DFT results

We ran r2SCAN meta-GGA on interstitial O atom in the vicinity of the SiO2/Si3N4 interface (on the a-Si3N4 side, 2.9 Å from interface 1, bonds to Si: 2 at charge +1, 2 at charge -2) (remark: one site in one model; includes a wider rearrangement of the stack; the same calculation in HSE06 missed its lab check) and found that its transition level above valence band of amorphous Si3N4 (0/-2) is 2.27 eV.